[PBEsol] orthorhombic Ta₃MoRh₂Co₂ in Fmm2: volume = 14 Å³/atom